First-principles data

Crystal  Space group  Case  Functional  Result
Ti2CSi  R-3m  +0.8% biaxial strain in the (0001) plane  SevenNet-l3i5 (machine-learned potential)  E_strained − E_unstrained 1.389 meV per atom; half-trace of the in-plane stress tensor (compression negative) 2.105 GPa
TiNa4P2O9  Cmme  +2% strain along [001], no Poisson relaxation  r²SCAN  E_strained − E_unstrained 1.623 meV per atom; stress along the uniaxial loading direction (positive for tension) 1.989 GPa
ordered Sn0.5Ge0.5C7  P-4m2  (001) in-plane biaxial strain of -0.5%  r²SCAN  E_strained − E_unstrained 0.871 meV per atom; half-trace of the in-plane stress tensor (compression negative) -3.466 GPa
epsilon-dititanium nitride  P4_2/mnm  (001) in-plane biaxial strain of +1%  PET-OMat-S (machine-learned potential)  E_strained − E_unstrained 3.162 meV per atom; half-trace of the in-plane stress tensor (compression negative) 3.518 GPa
half-Heusler NiErSb  F-43m  (001) in-plane biaxial strain of -0.75%  PET-OMat-S (machine-learned potential)  E_strained − E_unstrained 1.579 meV per atom; half-trace of the in-plane stress tensor (compression negative) -1.636 GPa
wurtzite GaN  P63mc  -0.5% biaxial strain in the (0001) plane  Stillinger-Weber (force field)  E_strained − E_unstrained 0.734 meV per atom; half-trace of the in-plane stress tensor (compression negative) -2.061 GPa
Ba3SrMo4O16  P1  +1.5% biaxial strain in the (010) plane  GGA-PBEsol  E_strained − E_unstrained 2.337 meV per atom; half-trace of the in-plane stress tensor (compression negative) 1.573 GPa
GaAlAsSb  R3m  +2% biaxial strain in the (0001) plane, other dimensions held  GGA-PBE  E_strained − E_unstrained 7.887 meV per atom; half-trace of the in-plane stress tensor (compression negative) 2.311 GPa
InTaSe2  P-6m2  shear strain of +3% between the [0001] and [1-100] directions  MACE-MPA-0 (machine-learned potential)  E_strained − E_unstrained 0.685 meV per atom; shear stress component 0.298 GPa
Pd2Pt4GeSi2  Immm  uniaxial strain ε = +1.5% along [010]  PET-OMat-S (machine-learned potential)  E_strained − E_unstrained 1.125 meV per atom; stress along the uniaxial loading direction (positive for tension) 1.500 GPa
ordered RbAuI2.5Cl0.5  Cm  (100) in-plane biaxial strain of -1%  DFT-LDA  E_strained − E_unstrained 1.278 meV per atom; half-trace of the in-plane stress tensor (compression negative) -0.641 GPa
CoIr7Sc4  C2/m  uniaxial strain ε = +1.6% along [001]  MACE-MPA-0 (machine-learned potential)  E_strained − E_unstrained 2.776 meV per atom; stress along the uniaxial loading direction (positive for tension) 3.373 GPa
CdAg3  Pnnm  (100) in-plane biaxial strain of -1%  PET-OMat-S (machine-learned potential)  E_strained − E_unstrained 1.156 meV per atom; half-trace of the in-plane stress tensor (compression negative) -1.024 GPa
In5P2As3  Imm2  +2% biaxial strain in the (010) plane  GGA-PBE  E_strained − E_unstrained 7.173 meV per atom; half-trace of the in-plane stress tensor (compression negative) 1.996 GPa
CuCo2  P-3m1  (0001) in-plane biaxial strain of +1.5%  MEAM (force field)  E_strained − E_unstrained 4.805 meV per atom; half-trace of the in-plane stress tensor (compression negative) 4.342 GPa
SnCuNiCo  P2_1/m  uniaxial strain ε = -0.75% along [001]  MACE-MPA-0 (machine-learned potential)  E_strained − E_unstrained 0.415 meV per atom; stress along the uniaxial loading direction (positive for tension) -1.381 GPa
TaZr2TiSe8  C2/m  (100) in-plane biaxial strain of -1.5%  PBE+D3(BJ)  E_strained − E_unstrained 4.496 meV per atom; half-trace of the in-plane stress tensor (compression negative) -2.175 GPa
tungsten disulfide  P6_3/mmc  (0001) in-plane biaxial strain of +3%  SevenNet-0+D3(BJ) (machine-learned potential)  E_strained − E_unstrained 26.13 meV per atom; half-trace of the in-plane stress tensor (compression negative) 7.625 GPa
NbCuCs2Se4  Fddd  uniaxial strain ε = +1.5% along [001]  PET-OMat-S (machine-learned potential)  E_strained − E_unstrained 0.400 meV per atom; stress along the uniaxial loading direction (positive for tension) 0.232 GPa
strontium aluminum tantalate  P4/mmm  (001) in-plane biaxial strain of +1.5%  SevenNet-l3i5 (machine-learned potential)  E_strained − E_unstrained 5.892 meV per atom; half-trace of the in-plane stress tensor (compression negative) 4.990 GPa
Al2Ga3InN6  Cm  (001) in-plane biaxial strain of -1%  r²SCAN  E_strained − E_unstrained 3.262 meV per atom; half-trace of the in-plane stress tensor (compression negative) -4.332 GPa
lithium metatitanate  C2/c  (001) in-plane biaxial strain of -0.8%  GGA-PBE  E_strained − E_unstrained 1.131 meV per atom; half-trace of the in-plane stress tensor (compression negative) -2.132 GPa
rock-salt germanium selenide  Fm-3m  (001) in-plane biaxial strain of +3%  MS2  E_strained − E_unstrained 19.61 meV per atom; half-trace of the in-plane stress tensor (compression negative) 4.706 GPa
ordered PbGe2.5Si2.5  P3m1  (0001) in-plane biaxial strain of +0.8%  MACE-MPA-0 (machine-learned potential)  E_strained − E_unstrained 1.126 meV per atom; half-trace of the in-plane stress tensor (compression negative) 0.903 GPa
beryllium bromide  Ibam  -3.6% strain along [001], no Poisson relaxation  DFT-LDA  E_strained − E_unstrained 6.093 meV per atom; stress along the uniaxial loading direction (positive for tension) -2.047 GPa
SnSi3CGe3  Cm  (001) in-plane biaxial strain of -1.5%  GGA-PBE  E_strained − E_unstrained 4.194 meV per atom; half-trace of the in-plane stress tensor (compression negative) -2.295 GPa
LaLuTa2O8  C2  -3.6% biaxial strain in the (100) plane  GGA-PBEsol  E_strained − E_unstrained 32.35 meV per atom; half-trace of the in-plane stress tensor (compression negative) -11.82 GPa
ordered Cd0.5Zn0.5Cl2  -  ultrathin sheet, under an in-plane biaxial strain of +3%  PET-MAD-S 1.6 (machine-learned potential)  E_strained − E_unstrained 10.61 meV per atom; average in-plane stress σ2D (+ tensile, − compressive) 1.346 N/m
ordered InP0.5As0.5  P-4m2  shear strain of +2.25% between the [001] and [100] directions  GFN1-xTB (tight binding)  E_strained − E_unstrained 1.006 meV per atom; shear stress component 0.537 GPa
ordered In1.25Ga0.75O3  P1  (001) in-plane biaxial strain of +2%  PET-OMAD-S (machine-learned potential)  E_strained − E_unstrained 6.900 meV per atom; half-trace of the in-plane stress tensor (compression negative) 4.877 GPa
ordered In0.75Al0.25N  Cm  +1.5% (001) biaxial strain, out-of-plane dimension fixed  RPBE  E_strained − E_unstrained 5.674 meV per atom; half-trace of the in-plane stress tensor (compression negative) 3.859 GPa
Ni3Pd2Pt3Si4  Pm  uniaxial strain ε = +1% along [001]  MACE-MPA-0 (machine-learned potential)  E_strained − E_unstrained 0.620 meV per atom; stress along the uniaxial loading direction (positive for tension) 1.474 GPa